DFT results

According to HSE06 on r2SCAN geometries, an O atom (bonded to 2 In and 1 Ga; 3.69 Å from the defect) at interstitial H (charge +1; as a hydroxyl; nearest metals Zn at 2.4 Å, Zn at 2.4 Å, In at 2.6 Å, Zn at 2.7 Å and In at 2.9 Å) in amorphous InGaZnO4 (cooled at 3 K/ps) (remark: such values missed their lab check; a learned potential made the glass) has a NQCC C_Q for ¹⁷O of 4.06 MHz.
According to DFT (r2SCAN), an O atom (bonded to 2 In and 1 Ga; 2.66 Å from the defect) at an O vacancy (charge +2; the missing O was bonded to 1 In and 2 Ga; nearest metals In at 2.2 Å, Ga at 2.7 Å, Ga at 2.8 Å, In at 3.3 Å and Ga at 3.5 Å) in amorphous In-Ga-Zn-O (In:Ga:Zn = 1:4:1) (remark: such values missed their lab check; a learned potential made the glass) has a NQCC C_Q for ¹⁷O of 4.31 MHz and an asymmetry parameter η of the electric field gradient tensor of 0.29.
According to HSE06 on r2SCAN geometries, an O atom (neighbours Ga at 1.93 Å (which has 5 O), In at 2.16 Å (4 O), In at 2.17 Å (3 O), In at 2.36 Å (6 O); 2.34 Å from the defect) at an O vacancy holding one H (charge -1; as H on metal; the missing O was bonded to 3 In; nearest metals In at 2.1 Å, In at 2.2 Å, In at 2.3 Å, In at 2.6 Å and In at 3.6 Å) in amorphous In-Ga-Zn-O (In:Ga:Zn = 10:1:1) (remark: such values missed their lab check; a learned potential made the glass; it may ionize in a larger cell; metals trap two of the electrons, and in HSE06 such forms are almost never as stable as charge +1) has a NQCC C_Q for ¹⁷O of -0.73 MHz and an asymmetry parameter η of the electric field gradient tensor of 0.34.
According to HSE06 on r2SCAN geometries, an O atom (bonded to 3 In and 1 Zn; 2.56 Å from the defect) at an O vacancy holding two H (charge 0; as two H on metals; the missing O was bonded to 1 In, 1 Ga and 1 Zn; nearest metals Zn at 1.9 Å, Ga at 1.9 Å, In at 2.3 Å, Zn at 3.4 Å and Zn at 3.5 Å) in amorphous In-Ga-Zn-O (In:Ga:Zn = 5:1:6) (remark: such values missed their lab check; a learned potential made the glass) has a NQCC C_Q for ¹⁷O of -2.81 MHz.
At the r2SCAN with semicore states level, an O atom (bonded to 3 In and 1 Ga at 1.85 to 2.35 Å) in amorphous ternary oxide containing indium and gallium in a mole ratio of 3 to 1 (pristine, quenched model 1) (remark: such values missed their lab check; a learned potential made the glass) shows a NQCC C_Q for ¹⁷O of -3.24 MHz.
At the LAK on r2SCAN geometries level, an O atom (bonded to 3 In and 1 Zn; 2.72 Å from the defect) at an O vacancy (charge 0; the missing O was bonded to 2 In, 1 Ga and 1 Zn; nearest metals In at 1.6 Å, In at 2.0 Å, Zn at 2.5 Å, Ga at 2.8 Å and Zn at 3.6 Å) in amorphous In-Ga-Zn oxide (In:Ga:Zn = 5:1:3) (remark: such values missed their lab check; a learned potential made the glass) shows a NQCC C_Q for ¹⁷O of -2.18 MHz.
According to DFT (r2SCAN), an O atom (bonded to 1 In, 1 Ga and 2 Zn; 2.59 Å from the defect) at an O vacancy holding one H (charge +1; as H on metal; the missing O was bonded to 1 Ga and 3 Zn; nearest metals Ga at 1.7 Å, Zn at 2.1 Å, Zn at 2.1 Å, Zn at 2.3 Å and Ga at 3.0 Å) in amorphous In-Ga-Zn-O (In:Ga:Zn = 1:3:2) (remark: such values missed their lab check; a learned potential made the glass) has a NQCC C_Q for ¹⁷O of -3.47 MHz and an asymmetry parameter η of the electric field gradient tensor of 0.85.
At the LAK on r2SCAN geometries level, an O atom (bonded to 2 Ga and 2 Zn; 3.13 Å from the defect) at interstitial H (charge -1; as H on metal; nearest metals Ga at 1.5 Å, Zn at 2.2 Å, Zn at 2.3 Å, Zn at 2.9 Å and Zn at 3.4 Å) in amorphous ternary oxide containing gallium and zinc in a mole ratio of 1 to 2 (remark: such values missed their lab check; a learned potential made the glass; usually not the lowest form at this charge) shows a NQCC C_Q for ¹⁷O of 2.49 MHz.